{"formula": "ordered InP0.8As0.2 (100)", "sg": "#44", "case": "thickness t = 4.2 Å", "xc": "DFT-PBE", "ionization potential [eV]": 5.3}